According to rev-vdW-DF2, a bilayer of H-MoSeTe (Se-Mo-Te from the bottom) on H-MoSeTe (Te-Mo-Se from the bottom) in AbA BcB stacking (bottom-up stacking notation, uppercase anions) (remark: not checked against measurements; sensitive to the choice of valence shells) has a vertical distance between the nearest atomic planes of adjacent layers of 3.062 Å.